At the DFT-PBEsol level, O diffusion along the Σ17 (410)[001] symmetric tilt grain boundary in fcc Cu (remark: the same calculation in r2SCAN missed its lab check) shows an energy barrier for interstitial oxygen migration parallel to [001] of 0.38 eV and an energy barrier for interstitial oxygen migration parallel to [1-40] of 1.31 eV.
According to DFT-PBEsol, O diffusion along the Σ3 (111)[1-10] symmetric tilt grain boundary in bcc Mo (remark: the same calculation in r2SCAN missed its lab check) has an energy barrier for interstitial oxygen migration parallel to [1-10] of 1.64 eV and an energy barrier for interstitial oxygen migration parallel to [11-2] of 1.64 eV.